Within HISS+SOC, BeTlBr3(001) surface in C2/m (21.7 Å film) is found to have an ionization potential of 7.6 eV.

Neutral V(La) in LaCu4AsP2 in P4/nmm (32-atom cell) was studied in HSE06, where its D(E) averaged from about 0.4 eV below to about 0.4 eV above EF equals 0.219 states/eV per atom.

Hf2TaRh3Zn6 in Cmm2 was studied in r2SCAN+SOC, where its D(E) averaged from about 0.4 eV below to about 0.4 eV above EF equals 0.488 states/eV per atom and its mixing enthalpy with respect to P4mm TaRhZn2 and P4mm HfRhZn2 equals 10.20 meV atom⁻¹.

Within PBEsol, Br(I) in a sheet of La2GeI2 (1 in 14) is found to have a substitution energy E_sub of -0.5 eV.

Y2SnC(11-20) surface in R-3m (3.6 Å film) was studied in LDA, where its electron work function equals 2.9 eV.

Within HSE06, β-SrCN2(10-10) surface (6.8 Å film) is found to have an average nearest-neighbor distance of 1.526 angstrom, a vertical distance between the film's topmost and bottommost nuclei of 7.396 angstrom and a shortest interatomic distance d_min of 1.206 angstrom.

Within AM05+U, MgVO3 in Cmcm is found to have a max. atomic spin moment ms of 1.065 μB.

Within PBEsol, AcTlSe2(10-10) surface in R-3m (13.0 Å film) is found to have an electron affinity χ of 3.3 eV.

Within PBEsol, Cd(Ca) in post-titanite CaGe2O5 (1 in 4) is found to have a substitution energy E_sub of 4.7 eV.

PbCdSTe(11-20) surface in R3m (4.2 Å film) was studied in PBEsol, where its electron affinity χ equals 3.5 eV.

Sr2Pd2Ga(010) surface in C2/c (11.9 Å film) was studied in r²SCAN, where its average nearest-neighbor distance equals 2.755 angstrom, its vertical distance between the film's topmost and bottommost nuclei equals 10.79 angstrom and its shortest interatomic distance d_min equals 2.454 angstrom.

Within rev-vdW-DF2, a nanosheet of 1T-HfS2 (3 layers) is found to have a direction-averaged hole mass mh (harmonic mean) of 0.269 m0.

Within HSE06+D3(BJ), As(S) (site 1 of 2) in 4Hb-TaS2 in P63/mmc (1 in 24) is found to have a D(E) averaged from about 0.4 eV below to about 0.4 eV above EF of 0.386 states/eV per atom.

Within PET-OMat-S (machine-learned potential), neutral V(Au) (12-fold site) in Au5AgGa in P4/mmm (28-atom cell, from the pure elements) is found to have an E_form of 0.6 eV.

Zr2VMnGe2 in P-4m2 was studied in PBEsol (remark: doubtful), where its D(E) averaged from about 0.2 eV below to about 0.2 eV above EF equals 0.556 states/eV per atom, its spin polarization around the Fermi energy equals 13.30 %, its Voigt–Reuss–Hill shear modulus equals 73.11 GPa, its Young's modulus (Voigt–Reuss–Hill average) equals 188.5 GPa, its C11 equals 203.7 GPa and its C12 equals 150.4 GPa.

Within PBEsol, the (001) surface of MnNiGe in Pnma (14.0 Å film) is found to have a computed band gap of 0.0 eV.

Within r²SCAN, TiTaMoAl(110) surface in P4mm (11.5 Å film) is found to have a surface energy γ of 2.4 J/m2.

Within r²SCAN, AcHO2 in P21 is found to have a computed largest spacing between adjacent energy levels near the Fermi level of 4.041 eV and a computed HOMO-LUMO gap of 4.041 eV.

Within SCAN+rVV10, CaMoO4 in P4/nbm is found to have a formation energy of -2.8 eV per atom. When CaMoO4 (I41/a) is measured, the formation enthalpy is -1541.4 kJ/mol (single crystal, 298 K).

Within HSE06, C(B) in Hf4In2BN in P-3m1 (1 in 4) is found to have a D(E) averaged from about 0.4 eV below to about 0.4 eV above EF of 0.277 states/eV per atom.

Within vdW-DF3-opt1, Au2Ag7InSn2 in Amm2 is found to have a D(E) averaged from about 0.4 eV below to about 0.4 eV above EF of 0.305 states/eV per atom.

Within r2SCAN+SOC, RhAl2(10-10) surface in P-62m (12.3 Å film) is found to have a surface energy γ of 1.9 J/m2.

Within PET-OMat-S (machine-learned potential), Sb(Si) in HfWSi in Pnma (1 in 8) is found to have a substitution energy E_sub of 2.0 eV.

N(O) (site 1 of 7) in Al2Ti2GeO9 in C2/m (1 in 18) was studied in LDA, where its net spin magnetisation per cell equals 1 μB and its max. atomic spin moment ms equals 0.758 μB.